Formula; Space group; System; Theory; Remark; Result
Li₄Ta₃NbO₁₂; R3; Ti(Ta) defect, Wyckoff position 3a at (0, 0, 0.89), chemical potentials most favourable to the defect; r²SCAN with HSE06 band edges; further charges may be stable; formation energy with Fermi level in mid gap 0.33 eV
Au₃ScO₆; P1̄; Auᵢ defect, in equilibrium with the competing phases the host would decompose into; r²SCAN with HSE06 band edges; further charges may be stable; formation energy with Fermi level in mid gap 3.50 eV
Hf₇ZrO₁₆; P1̄; Hfᵢ defect; hybrid DFT (HSE06); further charges may be stable; "transition level above valence band (+4/+3) 3.31 eV; transition level below conduction band (+4/+3) 2.27 eV; transition level above valence band (+3/+2) 3.93 eV; transition level below conduction band (+3/+2) 1.66 eV; transition level above valence band (+2/+1) 4.31 eV; transition level below conduction band (+2/+1) 1.27 eV"
Ba(SCN)₂; C2/c; (001) facet, terminated by N over C; DFT (r2SCAN); -; surface energy 0.20 J/m2